Calculated properties

[GGA-PBEsol] LaNi2AsN [Cmcm]: heat of formation = -0.83 eV per atom